Computed values

When P(Ga) in gallium antimonide-I (neutral, defect concentration 1 × 10²⁰ cm⁻³) is calculated with PBEsol (partly with r2SCAN force constants) + T-matrix and Boltzmann transport (remark: the same calculation in r2SCAN missed its lab check; rough, as its electronic state depends on the k-points; the host's gap nearly or wholly closes in this functional; the force constants are rough), the average phonon-defect scattering rate at 0.5 THz due to force-constant changes only is 1.1 ns⁻¹, the average phonon-defect scattering rate at 1 THz due to force-constant changes only is 83 ns⁻¹, the average phonon-defect scattering rate at 1.5 THz due to force-constant changes only is 56 ns⁻¹, the average phonon-defect scattering rate at 2 THz due to force-constant changes only is 36 ns⁻¹ and the average phonon-defect scattering rate at 3 THz due to force-constant changes only is 14 ns⁻¹. We ran PBEsol on the band of the symmetric N-H stretch of weakly hydrogen-bonded NH2 bonded to Hf and Si (one mode per cell) at the reacting site after the step N-H* + Hf(OMe)4 → N-Hf(OMe)3* + MeOH on β-Si3N4(0001) with 6.0 NH2 and 6.0 NH per nm² (1.5 nm² cell) (remark: not checked against measurements; the product may have lower forms) and found that its integrated IR absorption intensity per cell, polarised along the surface normal is 0.2 km/mol. We ran PW6B95-D3(BJ)//ωB97X-D3(BJ) on the gas-phase abstraction WH2Cp2 + Cl → WHCp2 + HCl (remark: the same calculation in ωB97M-V missed its lab check on activation energies; the saddle lies below the separated products; strong spin-orbit coupling is left out) and found that its activation enthalpy ΔH‡ at 298 K for the doublet pathway from isolated reactants is -135.8 kJ mol⁻¹. When wurtzite Al0.75Sc0.25N with B on 8.33% of the cation sites ((0001) film at -3% biaxial strain, one quasi-random Al32Sc12B4N48 cell, uniform polarization reversal through the layered hexagonal structure) is calculated with r2SCAN+rVV10, the V/N_cation at the transition state is 20.00 Å³, the ratio of lattice constants c/a at the transition state is 1.536 and the calculated bandgap (at the transition state) is 2.63 eV. We ran r2SCAN+rVV10 on the band of the O-H stretch of OH bonded to Mo (one mode per cell) at the reacting site after the step O-MoCl4* + H2O + H2O → O-MoCl3(OH)* + HCl + H2O (earlier: MoCl5 binds at O-H and loses Cl as HCl) on α-cristobalite SiO2(101) with 4.9 single silanols per nm² (1.6 nm² cell) (remark: not checked against measurements; the product may have lower forms) and found that its integrated IR absorption intensity per cell, polarised along the surface normal is 9.4 km/mol. When the reaction F* + H* → HF(g) (recombinative desorption) at neighbouring atoms of two dimers in one row (Si-F and Si-H) on (001)-(2×1) surface of Si, clean away from the reaction site (cell cross-section 2.36 nm² parallel to the surface) is calculated with r2SCAN+rVV10 (remark: this method missed its lab check on barriers), the activation energy E_a is 2.88 eV, the energy barrier of the reverse surface reaction, from adsorbed products is 0.05 eV and the ΔE‡_overall, largest rise from any state to a subsequent one, desorption step included is 3.01 eV. When the gas-phase dissociative ionization e⁻ + Mo(NtBu)(NMe2)2 → Mo(NMe2)2 + NtBu⁺ (rearranged) + 2 e⁻ is calculated with PBE0-D3(BJ)//ωB97X-D3(BJ) (remark: not checked against measurements; a ground state's spin is unsure), the thermodynamic threshold (T = 0 K) is 10.26 eV. We ran PBE0-D3(BJ)//ωB97X-D3(BJ) on WCl2⁺ formation from gas-phase WFCl2 (e⁻ + WFCl2 → WCl2⁺ + F + 2e⁻) (remark: not checked against measurements) and found that its thermodynamic threshold (T = 0 K) is 13.64 eV. We ran RPBE on rescaled r2SCAN geometries on a free-standing 0.78 nm diameter [110] nanowire of NbP [I41md] (14 atoms per repeat, as Nb7P7) and found that its max. site magnetic moment is 0.44 Bohr magnetons, its lowest signed atom-resolved magnetic moment (positive along the largest moment) is -0.02 Bohr magnetons and its summed site magnetic moments Σm_i per 14-atom cell is 1.15 Bohr magnetons. When the etch reaction 1/2 Sc2O3(s) + 3 HCOOH(g) → Sc(HCOO)3(g) + 1.5 H2O(g) of Sc2O3 (bulk) [Ia-3] is calculated with RPBE//r2SCAN+rVV10 (remark: only r2SCAN+rVV10 has a lab check's verdict), the overall reaction energy, normalised to the number of atoms removed is 0.19 eV. When a surface O atom (bonded to Zn and Ga, and to C of the adsorbate; 0.4 Å below the adsorbate-free surface's top heavy atom) beside intact adsorbed CF2 on amorphous InGaZnO4 with 6.9 OH groups/nm² (0.86 nm⁻² coverage) is calculated with HSE06 ΔSCF on r2SCAN+rVV10 geometries (remark: its lab check passed, but had no case like this; one small patch, and a learned potential made the glass; the surface is metastable, as it has a lower form; a bond of the surface opens), the O 1s binding energy (referenced to the vacuum level of the adsorbate-free surface, calibrated to one measured line) is 536.70 eV and the oxygen 1s core-electron binding energy shift (ΔCEBE) from the same level in the substrate is 2.17 eV. We ran r2SCAN+rVV10 on the reaction Si-O + HF → Si-F + H-O of one molecule with one Si-O bond in amorphous SiO2 with one OH group to six Si (modelled as Si36O75H6) (at one 1.62 Å bond picked for a low product, with the attacked Si bonded to 4 O, and the leaving O to 2 Si at an angle of 138° to the bond, before the molecule comes) (remark: the glass is a bond-switching model) and found that its Bader atomic charge Q of the attacked silicon centre is 3.27 e and its QTAIM charge of the leaving O atom is -1.63 e.